Computed values

Q: What does HSE06 + one-dimensional multiphonon theory give for the C(Ge)–As(Ge) center in diamond-cubic germanium (Fd-3m) (net spin 1 μB at charge 0 and 0 μB at charge -1) (remark: the pair isn't bound at some charges; from an extrapolated curve; such values missed their lab check badly, and real capture can be far faster)?
A: The electron-capture cross section of the 0 charge state at 300 K, direct multiphonon process is 1.6e-14 cm², the electron-capture cross section of the 0 charge state at 150 K, direct multiphonon process is 2.1e-14 cm², the electron-capture cross section of the 0 charge state at 450 K, direct multiphonon process is 1.3e-14 cm², the direct multiphonon rate coefficient for electron capture at T = 300 K into the defect with initial charge q = 0 is 4.1e-07 cm³/s and the activation energy of the electron capture cross-section near 300 K, charge state 0 is -0.01 eV.

Task: estimate the r2SCAN result for the Si(Zn)–Ag(Zn) center in wurtzite zinc oxide (charge +1, C1 symmetry, local vibrational mode: the 5th highest of 5, in a phonon gap) (remark: its lab check passed, but had no case like this).
Answer: wave number within the harmonic approximation 277 cm⁻¹ and ω_harm (defect ²⁸Si → ³⁰Si) 276 cm⁻¹

Q: What does r2SCAN give for Y migration by the vacancy mechanism in Ni3Si (Pm-3m) (on Ni's site, paired with a vacancy of Ni) (remark: this method missed its lab check)?
A: The activation energy of diffusion at a fixed vacancy concentration is 0.62 eV.

Task: estimate the rev-vdW-DF2//r2SCAN+rVV10 result for the reaction Ni(NMe2)* + Cl* + HNMe2(g) → Ni(NMe2)2* + HCl(g) at the added Ni atom (originally bonded to 4 Cl) on NiCl2(10-14) with one added NiCl2 unit (1.44 nm² cell) (remark: not checked against measurements; its electronic state is in doubt).
Answer: ligand-uptake reaction energy 0.34 eV

Q: What does PBEsol on HSE06 geometries give for the Y(Zr)–Nb(Zr) center in m-zirconia (charge +1, spin 1/2, about C1 symmetry, nucleus: O with 1 Nb at 1.89 Å, 1 Zr at 2.23 Å and 1 Y at 2.24 Å, 2.86 Å from the atom with the most spin)?
A: The isotropic ¹⁷O hyperfine constant A_iso is -3.29 MHz, the anisotropic ¹⁷O hyperfine coupling constant b (A∥ = a + 2b) is -6.40 MHz, the e²qQ/h for ¹⁷O is -0.41 MHz and the Voronoi spin population of the atom is 0.041 electrons.

Task: estimate the rev-vdW-DF2 result for the splitting of Mo(OH)Cl4* into MoCl4* and OH* on the Mo5Si3(110) surface with silicon as the outermost layer.
Answer: transition-state Mo–O bond length for the bond being broken 2.83 Å, absolute value of the transition-state imaginary frequency, frozen slab 136 cm⁻¹, net charge on the adsorbate at the saddle point (Bader partitioning) -1.95 e and ZPE(TS) − ZPE(reactant state) -0.04 eV

Q: What does r2SCAN give for an O atom (bonded to 2 In and 2 Zn; 3.24 Å from the defect) at an O vacancy (charge +2; the missing O was bonded to 3 In and 1 Zn; nearest metals Zn at 2.4 Å, In at 2.4 Å, In at 2.5 Å, In at 2.7 Å and In at 2.9 Å) in a-In–Ga–Zn–O with cation ratio In:Ga:Zn = 1:3:6 (remark: not checked against measurements; a learned potential made the glass; includes a lasting rearrangement of the glass; without the cell's charged background, about 0.2 eV higher per unit of positive charge; with the core hole its sign may differ)?
A: The O 1s binding energy shift in the initial-state approximation, relative to the O mean in the pristine film is -0.21 eV and the initial-state O 1s core-level binding energy shift relative to the same atom in the defect-free structure is 0.32 eV.

Q: What does r2SCAN give for an O atom (bonded to 1 In and 2 Ga; 3.50 Å from the defect) at interstitial H (charge +1; as a hydroxyl; nearest metals Ga at 2.4 Å, Ga at 2.7 Å, In at 2.8 Å, In at 2.8 Å and In at 2.8 Å) in In-Ga-O in the amorphous phase (In:Ga at. ratio 1:1) (remark: not checked against measurements; a learned potential made the glass; without the cell's charged background, about 0.2 eV higher per unit of positive charge; with the core hole its sign may differ)?
A: The O 1s binding energy shift in the initial-state approximation, relative to the O mean in the pristine film is 0.27 eV and the initial-state O 1s core-level binding energy shift relative to the same atom in the defect-free structure is 0.07 eV.

Task: estimate the RPBE on rescaled r2SCAN geometries result for an additional Br atom in a-Ti35Si22N43 (in one cell, at the most stable site, with nearby atoms Ti 2.62, Ti 2.72, Ti 2.74 Å away, without zero-point energy) (remark: not checked against measurements; a site's energy may be too low, if the glass itself settled; a most stable site has a host atom moved to another place, and a lower one may have been missed; a learned potential made the glass).
Answer: E_sol (most stable site, per atom, vs. Br2 gas) -1.55 eV

Q: What does PBEsol on HSE06 geometries give for the O(i)–S(O) center in quartz (silica) (P3_221) (charge -1, spin 1/2, about C1 symmetry, nucleus: O with 2 Si at 1.62 Å, 2.77 Å from the atom with the most spin) (remark: this charge is never the stable one)?
A: The isotropic ¹⁷O hyperfine constant A_iso is -8.10 MHz, the anisotropic ¹⁷O hyperfine coupling constant b (A∥ = a + 2b) is -3.29 MHz, the e²qQ/h for ¹⁷O is -5.56 MHz and the Voronoi spin population of the atom is 0.025 electrons.

Q: What does r2SCAN + T-matrix give for Nb on Ga's site in wurtzite GaN (P63mc) (charge +1, 1 unpaired electron) (remark: not checked against measurements; the defect's scattering is probably a little low; a charged defect's resonance can depend on the cell's size; leaves out scattering by the defect's spin or reorientation)?
A: The lowest resonant phonon-scattering frequency, sharp or broad, from the scattering phase shifts is 2.4 THz.

Q: What does rev-vdW-DF2 give for N2H4* dissociation to 2 NH2* on the Mo(321) surface covered with 1.2 C6H6 per nm² (1.67 nm² cell) (remark: this method missed its lab check on clean surfaces' barriers; no saddle was found on the path)?
A: The ΔE_max of the proposed path vs. adsorbed reactant is 0.07 eV and the peak energy of the proposed pathway relative to the adsorbed products at infinite separation is 3.59 eV.

Task: estimate the RPBE result for Zr at the Al Σ11 (113) symmetric tilt GB with [1-10] tilt axis (fcc) (one solute atom per 0.93 nm²) (remark: only its sign in r2SCAN was checked against measurements; may depend on the cell's size).
Answer: change in Griffith work of interfacial separation per solute atom (Rice-Wang, negative if embrittling), solute kept at the site where cleavage finds it 1.17 eV

Task: estimate the ωB97M-V/SMD//B3LYP-D4 result for the aqueous cleavage of the In-N bond of InCl2(H2O)-NH2 (a cluster model of InN) by OH⁻ (3 further explicit waters, etchant at 1 mol/L, hydrolysis) (remark: this method missed its lab check; includes the metal's uptake of water; the metal may hold too few waters).
Answer: ΔG of the product complex vs. separated reactants (25 °C) -21.3 kJ/mol

Task: estimate the binary-encounter-Bethe (BEB) theory on G0W0 levels//ωB97X-D3(BJ) result for gaseous AsF2Cl (name: chlorodifluoroarsine) (remark: not checked against measurements).
Answer: k_ion (Maxwellian electrons, kBT = 2 eV) 8.2e-17 m³/s, k_ion (Maxwellian electrons, kBT = 3 eV) 9.4e-16 m³/s, k_ion (Maxwellian electrons, kBT = 5 eV) 7.8e-15 m³/s and k_ion (Maxwellian electrons, kBT = 10 eV) 4.9e-14 m³/s

Q: What does PBEsol give for S segregated at the Σ9 (114)[1-10] symmetric tilt grain boundary in bcc W (one solute atom per 0.85 nm²) (remark: only its sign in r2SCAN was checked against measurements)?
A: The Rice-Wang embrittlement energy per solute atom, signed negative for embrittlers and positive for cohesion enhancers, solute at its lowest-energy site on either fracture surface is -2.30 eV.

Q: What does HSE06 on r2SCAN geometries give for an O atom (bonded to 1 In and 3 Zn; 3.84 Å from the defect) (the higher in coupling of 2 such) at an O vacancy (charge +2; the missing O was bonded to 4 Zn; nearest metals Zn at 2.2 Å, Zn at 2.4 Å, Zn at 2.5 Å, Zn at 2.8 Å and Zn at 3.5 Å) in In-Zn-O in the amorphous phase (In:Zn at. ratio 1:3) (remark: such values missed their lab check; a learned potential made the glass; the sign means little, as η is near 1)?
A: The ¹⁷O quadrupole coupling C_Q (eQV_zz/h) is -2.48 MHz.

Task: estimate the DD-r2SCAN result for the V(Al)–S(N) center in wurtzite aluminum nitride (P6_3mc) (in its lowest form at each charge) (remark: not checked against measurements).
Answer: (0/−) acceptor level above the valence band 2.64 eV, pressure coefficient of ε(0/-1) − EV 2 meV/GPa and ∂(E_CBM − ε(0/-1))/∂P 42 meV/GPa

Q: What does harmonic transition-state theory on optB88-vdW//rev-vdW-DF2 give for CF3C(O)2CC(CF3)O* → CF3C(O)CC(CF3)O* + O* on Rh(100) (remark: the same calculation in rev-vdW-DF2 missed its lab check on barriers)?
A: The decadic logarithm of the forward rate coefficient in s⁻¹ at 200 °C is 11.7, the decadic logarithm of the forward rate coefficient in s⁻¹ at 300 °C is 12.0, the decadic logarithm of the forward rate coefficient in s⁻¹ at 400 °C is 12.2 and the common logarithm of the rate constant of the back reaction in s⁻¹ per site, at 300 °C and unit coverages is 2.8.

Task: estimate the r2SCAN+rVV10 result for an N atom (in C2H6N; bonded to 2 C, and to 2 Cu of the surface) of reacted Sn(NMe2)4 (split into C6H18N3Sn (on Cu) and C2H6N (on Cu)) on clean (111) surface of copper (coverage 0.67 per nm²) (remark: other products may be lower).
Answer: r(N-C) 1.46 Å, minimum adsorbate–substrate bond length d(N–Cu) 2.00 Å, max. N-Cu bond length (adsorbate-substrate) 2.02 Å and height above the topmost non-hydrogen atom of the adsorbate-free surface 1.7 Å

Task: estimate the HSE06 on r2SCAN geometries result for an O atom (bonded to 3 Ga at 1.86 to 1.92 Å) (the lower in coupling of 2 such) in Ga-Zn-O in the amorphous phase (Ga:Zn at. ratio 5:1) (defect-free, quenched sample 3) (remark: such values missed their lab check; a learned potential made the glass).
Answer: ¹⁷O quadrupole coupling C_Q (eQV_zz/h) 4.25 MHz

Task: estimate the HSE06 on r2SCAN geometries result for a Zn atom (bonded to 4 O at 1.89 to 2.01 Å) in amorphous Ga-Zn oxide (Ga:Zn = 1:1) (defect-free, quenched sample 3) (remark: such values missed their lab check; a learned potential made the glass).
Answer: ⁶⁷Zn C_Q -19.4 MHz

Q: What does r2SCAN give for a Ga atom (bonded to 4 O; 3.34 Å from the defect) at interstitial H (charge -1; as H on metal; nearest metals Ga at 1.7 Å, Ga at 1.9 Å, Ga at 2.8 Å, Ga at 3.2 Å and Ga at 3.3 Å) in amorphous Ga2O3 (remark: such values missed their lab check; a learned potential made the glass; usually not the lowest form at this charge)?
A: The ⁷¹Ga C_Q is -20.3 MHz and the electric-field-gradient (EFG) asymmetry η is 0.46.

Q: What does harmonic transition-state theory on optB88-vdW//rev-vdW-DF2 give for the reaction Hf(CH3)2* → Hf(CH3)* + CH3* on Hf/N-terminated HfN(100) (remark: the same calculation in rev-vdW-DF2 missed its lab check on barriers)?
A: The decadic logarithm of the forward rate coefficient in s⁻¹ at 200 °C is -0.7, the decadic logarithm of the forward rate coefficient in s⁻¹ at 300 °C is 1.7, the decadic logarithm of the forward rate coefficient in s⁻¹ at 400 °C is 3.4 and the common logarithm of the rate constant of the back reaction in s⁻¹ per site, at 300 °C and unit coverages is 8.0.

Task: estimate the r2SCAN+rVV10//rev-vdW-DF2 result for WOF* → WF* + O* on F-precovered, Si-terminated tetragonal WSi2(112) (9.6 F/nm²) (1.24 nm² cell) (remark: this method puts whole depositions too far uphill; the surface itself rearranges; the layer rearranges into a higher form than its reference, and a lower one may exist; may include a further rebuilding of the surface).
Answer: ΔrE for separately adsorbed species -0.14 eV

Q: What does HSE06 at r2SCAN's lattice give for the C(Al)–C(Al) center in α-alumina (charge -2, Ci symmetry, local vibrational mode: the 3rd highest of 5, shared by the defect's C and C) (remark: its lab check passed, but had no case like this)?
A: The wave number within the harmonic approximation is 1395 cm⁻¹.

Q: What does HSE06 give for O interstitial near the amorphous HfO2/amorphous In3GaZn2O8 interface (0.3 Å into the amorphous In3GaZn2O8 from interface 2, bonded to 1 Hf + 1 In + 1 O at charge 0, bonded to 2 Hf + 1 In at charge -2) (remark: one site in one model; its depth differs with its charge)?
A: The spin-only total magnetic moment of the supercell, charge state -1 is 1 μB, the distance from the O atom to its nearest bonded neighbor, Hf, in the -1 charge state is 2.197 Å, the partial charge of the oxygen atom from intrinsic atomic orbitals, charge state -1 is -0.55 e and the largest atomic Hirshfeld spin population, on O, charge state -1 is 0.64 μB.

Q: What does HSE06 on r2SCAN geometries give for an O atom (bonded to 1 In and 3 Zn at 1.94 to 2.11 Å) in amorphous In-Zn oxide (In:Zn = 1:5) (defect-free, quenched sample 3) (remark: such values missed their lab check; a learned potential made the glass; the sign means little, as η is near 1)?
A: The ¹⁷O quadrupole coupling C_Q (eQV_zz/h) is -2.34 MHz.

Task: estimate the LAK ΔSCF on r2SCAN geometries result for an O atom (neighbours Ga at 1.88 Å (which has 5 O), In at 2.11 Å (6 O), In at 2.11 Å (6 O); 3.14 Å from the defect) at interstitial H (charge -1; as H on metal; nearest metals In at 1.8 Å, Ga at 2.5 Å, Ga at 2.8 Å, Ga at 2.9 Å and Ga at 3.0 Å) in In-Ga-O in the amorphous phase (In:Ga at. ratio 2:1) (remark: not checked against measurements; a learned potential made the glass; usually not the lowest form at this charge; includes a lasting rearrangement of the glass; without the cell's charged background, about 0.2 eV higher per unit of positive charge).
Answer: EB(O 1s) − ⟨EB(O 1s, defect-free film)⟩ -0.44 eV

Task: estimate the r2SCAN on HSE06 geometries result for the H(i)–N(O) center in ferroelectric orthorhombic hafnium oxide (charge -1, spin 1/2, on the O site with 3 Hf at a mean 2.10 Å, about C1 symmetry, nucleus: Hf with 7 O at 2.06 to 2.22 Å, 3.54 Å from the atom with the most spin) (remark: hardly checked against measurements for such a metal; this charge is never the stable one; the electron may be partly the host's own; the orbital term is left out, and may be large; the isotropic part lacks core polarization).
Answer: isotropic hyperfine coupling constant of ¹⁷⁷Hf 26.7 MHz and ¹⁷⁷Hf dipolar HFC A_dip (A∥ = A_iso + 2A_dip) -0.90 MHz

Q: What does rev-vdW-DF2 give for MoF5* + Si* → MoF4* + SiF* on tetragonal MoSi2(112) (Si termination, precovered with 16.9 Si per nm²) (1.24 nm² cell) (remark: this method missed its lab check on clean surfaces' barriers; the surface itself rearranges; the layer rearranges into a lower form than its reference; an adsorbed state may be short-lived; a ligand has nearly left the adsorbed molecule; the layer has a lower arrangement that the search missed)?
A: The activation energy Ea (reference: reactants adsorbed separately) is 0.58 eV.

Q: What does PBEsol give for the band of the bend of SiH bonded to Ge and two Si (2 modes per cell) at the reacting site after the step SiH2Cl2(g) → SiHCl2* + H* (at the two atoms of one dimer (bare Si and bare Si)) on clean Si0.75Ge0.25(001)-2×1 (2.4 nm² cell) (remark: not checked against measurements; the product may have lower forms)?
A: The IR intensity per cell from the dynamic dipole normal to the surface is 0.7 km/mol.